We ran rev-vdW-DF2 on SiH2CH3/C54-TiSi2(111) (Si termination, N(CH3)2 precoverage 3.7 nm⁻²) (1.36 nm² cell) and found that its q_Bader(ads) is -0.25 e, its work function shift upon adsorption is 0.04 eV and its maximum harmonic vibrational wavenumber of the adsorbate is 3040 1/cm.
We ran r2SCAN-D4/SMD//B3LYP-D4 on Ge–Si bond oxidation in GeH(OH)2-SiH3 (SiGe cluster model) by aqueous H2SO5 (3 further explicit waters, etchant at 1 mol/L, its parts already together, multistep oxidation) (remark: this method missed its lab check) and found that its ΔG of the product complex vs. separated reactants (25 °C) is -443.0 kJ mol⁻¹.